hexagonal tantalum diboride, Se_B defect, 1 in 16 | rMS-RPBEl (remark: doubtful: it includes the strain energy of another functional's geometry) | substitutional energy: 7.9 eV
Y3CuAl3Ge2 [P-62m], (10-10) surface, 6.0 Å film | HSE (remark: doubtful) | work function: 3.1 eV